Simulation summary

Q: What does LAK give for rhombohedral RhCo₂CuAl₄ (space group No. 166)?
A: The density of states N(E) averaged over approximately EF ± 0.2 eV is 0.659 states/eV per atom.

Q: What does HSEsol give for monoclinic W₄CuAgGa₂ (space group No. 6) (+3% biaxial strain in the (001) plane)?
A: The density of states N(E) averaged over approximately EF ± 0.2 eV is 0.323 states/eV per atom, the strain-induced change in total energy is 24.21 meV/atom and the mean in-plane normal stress in the tension-positive convention is 8.743 GPa.

Q: What does vdW-DF3-opt2 give for Ti2VMo2 (space group R-3m)?
A: The density of states N(E) averaged over approximately EF ± 0.2 eV is 1.294 states/eV per atom.

Q: What does MGGAC give for tetragonal Ir₈Ge (space group No. 139) (+1% biaxial strain in the (110) plane)?
A: The density of states N(E) averaged over approximately EF ± 0.2 eV is 1.179 states/eV per atom.

Q: What does HSE give for Co4AgRu5 (space group P4/mmm) (on the lattice of Co4AgAl5)?
A: The density of states N(E) averaged over approximately EF ± 0.2 eV is 0.422 states/eV per atom, the spin polarization ratio near the Fermi energy is -53.53 % and the maximum local spin moment is 2.368 Bohr magnetons.

Task: estimate the GGA-PBEsol result for trigonal TaPtSSe₃ (space group No. 156).
Answer: density of states N(E) averaged over approximately EF ± 0.2 eV 0.376 states/eV per atom

Task: estimate the DFT-LDA result for cubic In₂WBr₆ (space group No. 225).
Answer: density of states N(E) averaged over approximately EF ± 0.2 eV 0.874 states/eV per atom

Q: What does AM05 give for cubic tantalum (Ta) (space group No. 227)?
A: The density of states N(E) averaged over approximately EF ± 0.2 eV is 1.045 states/eV per atom.

Q: What does r²SCAN+rVV10 give for cubic Cu₂Ge (space group No. 225)?
A: The density of states N(E) averaged over approximately EF ± 0.2 eV is 0.368 states/eV per atom and the average electron speed at the Fermi level is 10.78 10⁵ m/s.

Q: What does r²SCAN+SOC give for cubic tricopper silicide (Cu₃Si) (space group No. 225) (on the lattice of Fe3Si)?
A: The density of states N(E) averaged over approximately EF ± 0.2 eV is 0.204 states/eV per atom.

Q: What does GGA-PBEsol give for YC2 (space group C2/m)?
A: The density of states N(E) averaged over approximately EF ± 0.2 eV is 0.119 states/eV per atom, the G_Hill is 53.99 GPa, the Young's modulus E in the Hill approximation is 140.7 GPa, the VRH Poisson's ratio is 0.303, the longitudinal wave velocity of the polycrystalline aggregate is 6.268 km/s and the isotropic aggregate VS is 3.332 km/s.

Task: estimate the LDA+U result for tetragonal AgAlOSe (space group No. 129).
Answer: density of states N(E) averaged over approximately EF ± 0.2 eV 0.196 states/eV per atom